Simulation summary

With ωB97M-V/SMD//B3LYP-D4 with no outer waters, we obtain for aqueous-phase [Y(C$_{10}$H$_{12}$N$_{2}$O$_{8}$)(H$_{2}$O)$_{2}$]− (dodecahedral, singlet, ligand bound by 2 amine N and 4 carboxyl O; ligand, in any protonation state: ethylenediaminetetraacetate) an intrinsic atomic orbital charge on Y of 1.31 e, an intrinsic atomic orbital charge on the ethylenediaminetetraacetate ligand of -2.64 e, a mean intrinsic atomic orbital charge per water ligand of 0.16 e and an intrinsic atomic orbital charge on the most positive H of 0.429 e.

Calculations on the Cl$_{\mathrm{i}}$ defect in orthorhombic Al$_{6}$Re (space group Cmcm, orthorhombic) with r2SCAN meta-GGA (remark: not checked against measurements; a lower pair with a displaced host atom isn't counted; a host atom left its site as it relaxed) yield a formation energy relative to that of Cl's most stable site (extreme Al-rich limit, where a native defect costs no energy) of 0.66 eV, a formation energy relative to that of Cl's most stable site (extreme Re-rich limit, where a native defect costs no energy) of 0.00 eV and a formation energy relative to that of Cl's most stable site (chemical potentials midway between their two extremes) of 0.00 eV.

Calculations on the reaction Si-N + HBr → Si-Br + H-N of one molecule with one Si-N bond in vitreous Si$_{4}$O$_{5}$N$_{2}$ (at one 1.73 Å bond picked as typical, with the attacked Si bonded to 2 O and 2 N, and the leaving N to 3 Si at angles of 123° and 125° to the bond, in the product) with r²SCAN+rVV10 (remark: a learned potential made the glass; the attacked bond doesn't fully break) yield a distance from the attacked Si to the leaving N of 2.08 Å, a distance from the attacked Si to the molecule's Br of 2.29 Å, a distance from the molecule's Br to the transferred H of 3.80 Å and a distance from the leaving N to the transferred H of 1.03 Å.

Calculations on Sn$_{\mathrm{Hf}}$–Sn$_{\mathrm{Hf}}$ in m-hafnium oxide (charge +1, spin 1/2, about C1 symmetry, nucleus: O with 3 Hf at 2.04 to 2.19 Å, 2.65 Å from the atom with the most spin) with HSE06 hybrid DFT yield a principal ¹⁷O hyperfine value (smallest in size) of 0.14 MHz, a principal ¹⁷O hyperfine value (middle in size) of -0.40 MHz, a principal ¹⁷O hyperfine value (largest in size) of -43.6 MHz and a core-polarization part of the isotropic ¹⁷O hyperfine coupling of 12.3 MHz.